Relaxed structures from a DFT study of an O vacancy near the interface of amorphous La2O3 on amorphous SiO2

They can include metastable forms and reference structures, such as a clean host or a free molecule. Learned potentials proposed many of the starting structures, and made any amorphous part.

A periodic cell (La72O247Si70, charge -2, net moment 2 μB), relaxed in HSE06:
389
Lattice="11 11 0 -11 11 0 0 0 26.0342" pbc="T T T"
Si 1.375 3.901 0.049
O 4.563 5.823 0.018
O 5.643 8.217 0.047
La -6.113 10.432 0.102
La 4.901 10.46 0.057
Si 1.324 14.816 0.112
O -5.339 8.084 0.247
O 0.965 8.164 0.308
O 0.93 19.142 0.284
La -9.678 11.876 0.45
O 7.403 10.824 0.495
La 1.341 11.778 0.546
O -3.593 10.744 0.565
La -2.287 3.005 0.765
O 0.108 3.277 0.835
O 2.73 3.361 0.83
O -1.021 11.325 0.836
O 9.96 11.437 0.788
La -2.29 13.947 0.803
La -0.654 6.442 0.906
O 0.114 14.105 0.907
O 2.714 14.305 0.864
La -0.789 17.488 0.979
O 3.001 10.321 1.129
O -8.014 10.452 1.08
La 2.823 7.057 1.437
La 2.74 17.997 1.397
O -4.883 14.283 1.542
O 6.126 14.325 1.546
O -2.196 4.96 2.191
O -2.136 15.85 2.243
O 5.404 10.726 2.341
La 7.347 9.058 2.415
O -5.635 10.563 2.426
La -3.77 9.001 2.499
O 0.906 6.097 2.563
O -1.515 8.266 2.568
O 0.848 17.186 2.623
O -1.396 19.462 2.604
La -4.497 5.343 2.82
O -2.393 12.931 2.826
O 8.623 13.055 2.83
La -4.495 16.293 2.843
O -9.726 11.938 2.872
O 4.12 16.723 2.904
O 4.122 5.726 2.984
O 1.328 11.786 3.031
La 2.756 3.819 3.325
La -0.954 10.989 3.314
La 10.077 11.035 3.282
O -8.244 8.286 3.373
La -7.9 10.623 3.45
La 6.384 12.561 3.43
La 2.785 14.826 3.351
O 2.607 8.248 3.459
La 3.263 10.501 3.476
La -4.657 12.538 3.485
O -4.613 7.493 4.045
O -6.976 13.135 3.994
O 4.143 13.27 4.145
La -1.37 3.876 4.21
La 0.171 7.532 4.226
La -1.37 14.84 4.221
La 0.168 18.603 4.257
O -3.139 10.271 4.37
O 7.98 10.268 4.445
O -3.937 14.797 4.507
O -4.002 4.111 4.573
O 0.999 3.65 4.843
O 1.036 14.608 4.831
La -6.999 7.138 4.941
O 0.456 20.896 4.866
La 3.932 7.104 5.035
O 0.149 9.722 4.996
O -0.876 1.65 5.055
O -0.894 12.612 5.053
O 3.572 15.925 5.582
La 1.255 1.527 5.743
O 3.552 4.827 5.666
O -0.995 5.739 5.652
La 1.248 12.487 5.732
O -0.852 16.697 5.677
O 6.393 12.487 5.752
O -4.787 12.369 5.854
O 2.917 10.695 5.985
O -7.956 10.752 5.96
O 1.744 7.314 6.141
La -3.646 8.539 6.096
La 7.237 8.612 6.134
O 1.805 18.362 6.096
La 5.337 14.48 6.17
La -5.559 14.6 6.21
La 8.479 11.937 6.475
La -2.576 11.989 6.463
La 1.401 16.108 6.723
La 1.393 5.084 6.769
O -5.781 8.168 6.85
O 5.095 8.198 6.995
La 1.371 20.467 7.032
La 1.25 9.421 7.066
O -2.278 3.051 7.604
La -6.142 10.693 7.584
O -2.352 14.079 7.573
O 1.432 2.741 7.738
O -3.654 10.308 7.651
O 7.289 10.341 7.74
La 4.751 10.551 7.731
O -0.508 11.043 7.736
O 10.542 10.962 7.703
O 1.438 13.764 7.713
La -2.235 16.605 7.669
La -2.234 5.562 7.75
O -2.278 7.858 7.837
O -2.291 18.889 7.78
O -4.728 4.929 8.066
O -4.814 15.888 8.192
O -6.023 13.033 8.336
O 4.951 13.045 8.27
O -0.123 5.22 8.618
O -0.121 16.242 8.578
O 2.709 10.007 8.703
O -8.178 10.057 8.654
O 2.895 16.413 8.839
O 2.866 5.411 8.858
La -6.171 6.808 9.015
La 4.804 6.782 9.045
La 9.246 9.732 9.15
La -0.471 2.844 9.223
La -1.77 9.77 9.158
La -0.488 13.862 9.173
La 6.988 13.91 9.229
La -4.016 13.948 9.294
La -7.864 13.968 9.364
La 3.112 13.965 9.35
O -5.839 9.122 9.84
O 5.083 9.175 9.864
O -2.457 4.478 10.135
O -2.122 12.368 10.06
O 8.883 12.354 10.055
O -2.432 15.506 10.144
La 1.148 6.099 10.43
La 1.139 17.102 10.392
O 0.042 8.49 10.51
O -0.003 19.441 10.482
O 1.113 14.688 10.717
O 1.137 3.696 10.75
La -8.039 9.873 10.846
La 2.871 9.842 10.897
O 2.639 12.245 10.927
O -8.343 12.254 10.934
O -4.881 6.566 11.097
O 6.122 6.599 11.126
O 3.167 7.268 11.137
O 3.177 18.284 11.097
O -2.524 9.826 11.436
O 8.464 9.816 11.43
O -6.832 14.814 11.53
O 4.146 14.809 11.51
O -4.482 13.4 11.607
O 6.494 13.393 11.556
La -4.625 8.841 11.679
La 6.351 8.861 11.686
La -2.998 5.327 12.092
La -2.972 16.35 12.098
La 8.511 12.142 12.209
La -2.471 12.152 12.223
O -6.106 10.568 12.429
Si -5.622 14.185 12.426
Si 5.36 14.172 12.393
O 4.836 10.54 12.463
La 1.976 13.611 12.546
La 1.994 2.61 12.566
La -0.731 8.74 12.632
O -0.332 17.249 12.647
La -0.728 19.734 12.615
O -0.311 6.261 12.658
La 4.237 17.1 12.721
La 4.252 6.105 12.761
O 0.011 1.476 12.99
O -9.437 9.696 13.024
O 0.016 12.473 13.029
O 1.538 9.708 13.077
O -2.173 3.371 13.24
O 1.97 5.055 13.239
O -2.163 14.381 13.246
O 5.986 15.441 13.164
O -5.001 15.459 13.191
O 1.96 16.06 13.206
O -2.814 7.573 13.352
O -6.398 13.104 13.415
O 4.588 13.096 13.39
O -2.805 18.586 13.371
Si -6.248 11.497 13.712
Si 4.722 11.496 13.726
Si 0.588 5.622 13.843
Si 0.581 16.618 13.825
O -5.319 7.68 13.87
O 5.687 7.7 13.889
O -1.491 10.693 14.011
O 9.516 10.691 13.986
Si -0.394 0.787 14.407
Si -0.405 11.789 14.444
Si -8.947 10.19 14.461
Si 2.037 10.206 14.511
O -7.654 11.186 14.461
O 3.322 11.213 14.5
Si -3.873 7.728 14.575
Si 7.135 7.746 14.591
O -4.902 11.355 14.64
O 6.079 11.361 14.64
Si -1.538 3.489 14.705
O -0.239 4.483 14.67
Si -1.536 14.498 14.712
O -0.225 15.476 14.67
O 0.956 6.819 14.941
O 0.95 17.819 14.917
O -10.115 11.097 15.171
O 0.863 11.1 15.226
O -1.047 2.039 15.274
O -8.495 8.887 15.335
O -1.067 13.046 15.297
O 3.541 6.368 15.427
O 2.503 8.899 15.371
O -3.66 9.137 15.37
O 7.349 9.159 15.378
O 3.53 17.347 15.408
O -2.696 4.102 15.689
O -3.577 6.587 15.7
O -2.69 15.129 15.688
O -3.577 17.612 15.727
Si 2.234 18.356 15.729
Si 2.236 7.364 15.752
Si -4.289 10.513 15.889
Si 6.709 10.533 15.89
O -5.326 15.771 16.201
O 5.666 15.755 16.182
Si -3.737 5.137 16.362
Si -3.729 16.154 16.376
Si 4.26 5.428 16.597
Si 4.251 16.41 16.578
O -3.176 11.38 16.688
O 7.827 11.413 16.667
O -5.528 10.229 16.891
O 5.483 10.247 16.907
O 3.14 15.287 16.947
O 3.142 4.313 16.961
O 2.101 18.331 17.346
O 2.105 7.333 17.369
O 0.989 2.904 17.734
O 1.015 13.835 17.73
O 4.493 17.405 17.83
O 4.503 6.418 17.852
O -3.376 5.168 17.958
Si -2.694 12.145 18.02
Si 8.308 12.165 18.005
O -3.358 16.163 17.971
O -1.085 1.348 18.109
O -1.084 12.307 18.126
Si 2.402 3.543 18.176
O -3.388 13.598 18.157
O 7.593 13.606 18.162
Si 2.408 14.52 18.167
Si 3.356 7.429 18.408
Si -5.805 9.874 18.431
Si 5.21 9.88 18.445
Si 3.348 18.417 18.39
O -7.073 8.898 18.518
O 3.938 8.909 18.525
O -7.58 13.373 18.614
O 3.445 13.383 18.642
Si -0.211 13.522 18.749
Si -0.225 2.56 18.756
O -1.219 3.836 18.916
Si -2.839 3.949 18.879
O -1.183 14.818 18.869
Si -2.803 14.936 18.871
O -4.471 9.162 19.052
O 6.545 9.164 19.061
O -6.165 11.225 19.244
O 4.847 11.225 19.265
O -3.151 11.362 19.344
O 7.871 11.361 19.321
O 1.993 4.54 19.392
O 1.964 15.535 19.357
O 2.895 6.933 19.844
Si -7.219 12.312 19.774
Si 3.783 12.303 19.793
O 2.891 17.914 19.825
Si -3.398 9.929 20.001
Si 7.627 9.937 19.996
O 0.389 2.178 20.213
O -1.951 9.227 20.209
O 9.076 9.239 20.209
O 0.384 13.16 20.221
O -8.555 11.548 20.263
O 2.442 11.539 20.264
O -3.364 4.059 20.4
O -3.28 15.033 20.408
Si 2.531 5.534 20.547
Si 2.499 16.518 20.521
O 4.415 13.149 21.019
O -6.569 13.176 20.978
O 3.861 4.819 21.102
Si -9.874 12.022 21.09
Si 1.119 11.998 21.094
O 3.802 15.781 21.105
O 0.297 8.186 21.181
O 0.069 10.786 21.162
O 0.357 19.228 21.156
O 0.067 21.819 21.181
Si -0.748 9.409 21.304
Si -0.72 20.422 21.304
O -4.168 10.144 21.391
O 6.865 10.181 21.383
O 1.495 5.94 21.73
O 1.468 16.942 21.702
Si -6.555 14.53 21.859
Si 4.388 14.51 21.887
Si -3.556 3.808 21.98
Si -3.481 14.796 21.99
Si 1.321 7.495 22.236
O 2.822 8.138 22.194
Si 1.344 18.497 22.217
O 2.869 19.093 22.207
O -5.065 14.868 22.316
O 5.869 14.886 22.345
O 1.65 12.525 22.528
O -9.325 12.562 22.511
O -2.958 13.336 22.495
O 7.973 13.346 22.46
O -1.474 9.42 22.731
O -1.431 20.377 22.734
O -2.849 4.973 22.817
O -2.768 15.962 22.823
Si -4.702 10.094 22.882
Si 6.318 10.069 22.867
O -6.255 9.698 23.049
O 4.768 9.657 23.01
O -7.425 14.305 23.201
O 3.521 14.279 23.229
Si -7.137 8.383 23.43
Si 3.847 8.375 23.406
O -4.613 11.546 23.573
O 6.385 11.513 23.588
O 4.808 7.137 23.75
O 0.806 7.787 23.731
O -3.842 9.024 23.723
O 7.188 8.979 23.666
O 0.829 18.779 23.711
O -6.107 7.205 23.789
Si -8.499 13.188 23.773
Si 2.455 13.15 23.805
O -2.037 7.119 23.938
Si -2.262 8.694 23.914
Si -3.432 12.636 23.895
Si 7.543 12.639 23.871
Si -2.238 19.681 23.923
O -1.995 18.11 24.023
Si -2.715 5.679 24.267
Si -2.705 16.666 24.286
O 8.817 11.873 24.528
O -2.203 11.833 24.598
O 1.404 3.003 24.656
O -10.055 10.331 24.745
O 1.363 13.959 24.695
O -7.971 8.687 24.792
O 3.022 8.718 24.762
O 0.934 10.341 24.771
O -7.622 12.31 24.794
O 3.354 12.284 24.823
Si 1.335 8.829 24.936
O -4.017 13.696 24.922
O 6.962 13.694 24.91
O -4.205 16.948 24.851
Si 1.326 19.818 24.928
O -4.162 5.964 24.972
Si 5.493 6.857 25.234
O -1.813 4.928 25.321
Si -5.516 6.825 25.28
O -1.814 9.269 25.346
O 9.189 9.322 25.335
O -1.858 15.911 25.384
Si 8.847 10.845 25.837
La -6.105 14.548 25.754
La 4.857 14.493 25.768
O 1.379 5.474 25.916
Si -2.156 10.78 25.887
O 1.268 16.392 26.029
O 4.486 16.764 25.963
